Simulation summary

Formula & Symmetry & Case & Functional & Mean atomic volume [A^3/atom] \\
\hline
LiCu$_{2}$Ni & P4/mmm & - & DFT-r2SCAN & 11.1 \\
Ge4Si & C2/m & +1.6% biaxial strain in the (100) plane & PET-OMat-S (machine-learned potential) & 23.7 \\
FePtNi2 & Pmmm & -1.2% biaxial strain in the (001) plane & PET-OMat-S (machine-learned potential) & 12.2 \\
MoWNbSi$_{6}$ & Fmm2 & -2.4% biaxial strain parallel to (001) & PET-MAD-S 1.6 (machine-learned potential) & 13.1 \\